Within HSE06 hybrid DFT, Mg14Si5O24 in Pbam (+2% biaxial strain in the (001) plane) is found to have a theoretical direct band gap of 6.448 eV, a strain energy Es of 8.101 meV atom⁻¹ and an average in-plane stress (tensile positive) of 6.458 GPa.
ordered NaMg0.5Hg0.5F3 in R3 (R3 ordering, 77% unlike pairs) was studied in rMS-RPBEl, where its average electron effective mass equals 0.74 m0.